| Crystal | Symmetry | Case | experimental value | Theory | Remark | Result |
|---|---|---|---|---|---|---|
| BaSi7N10 | Pc | - | - | r2SCAN | - | powder d_eff 0.85 pm/V; maximum SHG coefficient d for parallel pump and harmonic polarizations 1.80 pm/V; Miller's rule coefficient Δ 0.029 pm/V |
| MnSrBaO4 | I4mm | at T = 600 K | - | r2SCAN+U | - | median free path of the heat carriers 17 nm; median phonon group velocity (heat-carrying modes) 3.0 km/s; median lifetime of heat-carrying phonons 4.4 ps |
| Hf2TeS6 | C2/m | - | - | r2SCAN+rVV10 | without LO-TO splitting | highest phonon wavenumber at q = 0 (without LO–TO splitting) 328 cm^-1 |
| Ba2InSbO6 | Fm-3m | electrons | - | HSE06 + SOC | - | Seebeck coefficient (1e+18 cm⁻³ doping, 900 K) -443 μV/K; Seebeck coefficient (1e+19 cm⁻³ doping, 900 K) -250 μV/K; Seebeck coefficient (1e+20 cm⁻³ doping, 900 K) -92 μV/K |
| Al4Gd4O11 | Pm | - | - | r2SCAN | - | hull distance 75 meV per atom; E_coh 6.65 eV/atom; density ρ 7.36 g/cm3 |
| delta-Al3Pd2 | - | XPS Pd 3d signal, reference: palladium, in space group 225 | - | r2SCAN | - | binding energy relative to the Fermi level 337.45 eV; core-level binding energy shift 2.37 eV; initial-state BE shift 1.57 eV; final-state contribution to the CLS 0.79 eV |
| A-site-ordered spinel Cr4GaCuS8 | - | at T = 600 K | - | r2SCAN | - | 50% quantile of the κ_L-weighted phonon frequency distribution 51 cm^-1; 90% quantile of the κ_L-weighted phonon frequency distribution 137 cm^-1 |
| Y4SnTe4 | C2/m | at 300 K | - | r2SCAN+rVV10 | metallic, and in good metals electrons carry most of the heat; the lattice part leaves out scattering by electrons, so may be too high | κ_lat (a axis) 3.5 W/m-K; b-axis lattice thermal conductivity 6.1 W/m-K; lattice thermal conductivity κ_l in the c direction 3.9 W/m-K |
| Ag2BaSiTe3Se | P1 | hole carriers | - | HSE06 + SOC | - | Seebeck coefficient (1e+18 cm⁻³ doping, 900 K) 242 μV/K; Seebeck coefficient (1e+19 cm⁻³ doping, 900 K) 291 μV/K; Seebeck coefficient (1e+20 cm⁻³ doping, 900 K) 126 μV/K |
| MoO3 | Cmcm | electrons | - | r2SCAN + SOC | - | Seebeck coefficient (1e+18 cm⁻³ doping, 900 K) -719 μV/K; Seebeck coefficient (1e+19 cm⁻³ doping, 900 K) -521 μV/K; Seebeck coefficient (1e+20 cm⁻³ doping, 900 K) -324 μV/K; Seebeck coefficient (1e+21 cm⁻³ doping, 900 K) -133 μV/K |
| Sr5Si2N6 | C2/c | - | - | r2SCAN | - | frequency ω of the strongest infrared-active mode 806 cm^-1; integrated IR intensity (strongest peak) 2355 km/mol; total IR intensity 12848 km/mol; largest ω_LO among the polar modes 889 cm^-1 |
| perovskite FeSrO3 | - | - | - | r2SCAN+U | - | formation enthalpy -2.2 eV/atom |
| herderite (CaBePO4F) | - | - | refractive index 1.578 (herderite, at 589 nm, middle principal value) | HSE06 | - | ε_inf 2.51; optical index n 1.58; linear birefringence 0.030; reflectance in the transparent region below the gap 0.051; electronic polarisability 7.06 Å³ per formula unit |
| anti-Ruddlesden–Popper Bi2Ca4O | - | - | - | r2SCAN+rVV10 | - | Ca-projected ⟨ω_ph⟩ 172 cm^-1; Bi-projected ⟨ω_ph⟩ 76 cm^-1; O-projected ⟨ω_ph⟩ 291 cm^-1 |
| Tl2MnHf2Se6 | C2/m | at 300 K | - | r2SCAN+rVV10 | - | phonon frequency at 50% of cumulative κ_lat (grain size 100 nm) 29 cm^-1; phonon frequency at 90% of cumulative κ_lat (grain size 100 nm) 150 cm^-1 |
| β-MgSO4 | - | at T = 600 K | - | r2SCAN | - | 50% quantile of the κ_L-weighted phonon frequency distribution 67 cm^-1; 90% quantile of the κ_L-weighted phonon frequency distribution 210 cm^-1 |
| FeKF4 | Cmcm | - | - | r2SCAN+U | - | closest Fe–F contact distance 1.88 Å; closest K–F contact distance 2.66 Å |
| MoW2Te2Se4 | P3m1 | - | - | r2SCAN+rVV10 and r2SCAN | - | frequency ω of the strongest infrared-active mode 242 cm^-1; integrated IR intensity (strongest peak) 333 km/mol; total IR intensity 355 km/mol; largest ω_LO among the polar modes 303 cm^-1 |
| stannite ZnCu2GeS4 | I-42m | hole carriers | - | r2SCAN + SOC | The undoped crystal's own electrons and holes change the coefficient by 10 μV/K or more up to 10¹⁹ per cm³ at 900 K, and the second set's often at heavier doping and lower temperature too. Those values hang on the gap, and on giving electrons and holes the same relaxation time. r2SCAN usually makes a gap too narrow. HSE06 gives these bands a gap of 1.64 eV | Seebeck coefficient (1e+18 cm⁻³ doping, 900 K) 141 μV/K; Seebeck coefficient (1e+19 cm⁻³ doping, 900 K) 525 μV/K; Seebeck coefficient (1e+20 cm⁻³ doping, 900 K) 348 μV/K; Seebeck coefficient (1e+21 cm⁻³ doping, 900 K) 177 μV/K |
| ZnMgSeS | R3m | - | - | HSE06 | - | ε_inf 4.79; optical index n 2.19; linear birefringence 0.057; reflectance in the transparent region below the gap 0.139; electronic polarisability 12.1 Å³ per formula unit |
| delta′-SrSiO3 | P2_1/c | hole carriers | - | r2SCAN + SOC | The holes are so heavy that they may hop rather than move in bands, which the calculation assumes | Seebeck coefficient (1e+18 cm⁻³ doping, 600 K) 778 μV/K; Seebeck coefficient (1e+19 cm⁻³ doping, 600 K) 580 μV/K; Seebeck coefficient (1e+20 cm⁻³ doping, 600 K) 380 μV/K; Seebeck coefficient (1e+21 cm⁻³ doping, 600 K) 175 μV/K |
| CaZnTe2O6 | C2/c | - | - | r2SCAN+rVV10 | - | max. phonon frequency 815 cm^-1; highest long-wavelength LO phonon frequency ω_LO 812 cm^-1; ⟨ω_ph⟩ 322 cm^-1; Debye temperature from the first moment of the phonon density of states 619 K; max. phononic bandgap width 212 cm^-1; zero-point energy 60.0 meV per atom |
| InCuTeS | Cc | - | - | r2SCAN+rVV10 and r2SCAN | - | elastic modulus c44 34.8 GPa; elastic modulus c55 35.8 GPa; elastic modulus c66 15.0 GPa; elastic modulus c15 1.0 GPa; elastic modulus c25 -0.6 GPa; elastic modulus c35 -0.5 GPa |
| Al4SrO7 | Pmn2_1 | hole carriers | - | HSE06 + SOC | The holes are so heavy that they may hop rather than move in bands, which the calculation assumes | maximum power factor divided by relaxation time at 300 K 6.8 ×10¹⁰ W/(m K² s); maximum power factor divided by relaxation time at 600 K 8.7 ×10¹⁰ W/(m K² s); maximum power factor divided by relaxation time at 900 K 9.4 ×10¹⁰ W/(m K² s) |
| Rb2Se2 | P-62m | - | - | r2SCAN+rVV10 | - | Rb-projected ⟨ω_ph⟩ 75 cm^-1; Se-projected ⟨ω_ph⟩ 107 cm^-1 |
| IrPSe | Pca2_1 | at T = 600 K | - | r2SCAN | - | κ_lat (a axis) 16 W/m-K; b-axis lattice thermal conductivity 13 W/m-K; lattice thermal conductivity κ_l in the c direction 17 W/m-K |
| half-Heusler BiCuMg | F-43m | - | - | PBEsol + SOC | - | median phonon energy weighted by contribution to the resistivity at 77 K 8.6 meV |
| Li2Rb2SiO4 | P-1 | - | - | r2SCAN | - | mean force-constant self-term for Rb 49 N/m; mean force-constant self-term for Li 91 N/m; mean force-constant self-term for Si 715 N/m; mean force-constant self-term for O 244 N/m |
| AgCuSe2O8 | P-1 | at T = 300 K | - | r2SCAN | - | median speed of the phonons responsible for heat conduction along the hardest heat-flow direction 1.2 km/s; median lifetime of heat-carrying phonons along the direction of lowest thermal conductivity 5.1 ps |
| LaKGeS4 | P2_1 | electrons as charge carriers | - | r2SCAN + SOC | - | Seebeck coefficient (1e+18 cm⁻³ doping, 900 K) -702 μV/K; Seebeck coefficient (1e+19 cm⁻³ doping, 900 K) -504 μV/K; Seebeck coefficient (1e+20 cm⁻³ doping, 900 K) -306 μV/K; Seebeck coefficient (1e+21 cm⁻³ doping, 900 K) -114 μV/K |
| ordered LiTa0.75Nb0.25O3 | R3 | - | - | r2SCAN | - | ∂P_a/∂T at constant strain at 300 K 4.6 MPa/K; compressive thermal stress along b per unit temperature rise in a fixed cell at 300 K 4.6 MPa/K; thermal pressure coefficient along the c axis at 300 K 3.2 MPa/K |
| thortveitite-type In2Si2O7 | - | at T = 300 K | - | r2SCAN | - | phonon thermal conductivity 9.5 W/m-K; lattice thermal conductivity κ_l in the absence of isotopic disorder 9.5 W/m-K; κ_ph with boundary scattering for 100 nm grains 5.6 W/m-K; thermal diffusivity of the lattice 4.0 mm²/s; constant-volume volumetric heat capacity ρc_v 2.35 MJ/(m³ K); heat-capacity-weighted phonon–phonon linewidth in per cent of frequency 1.6 |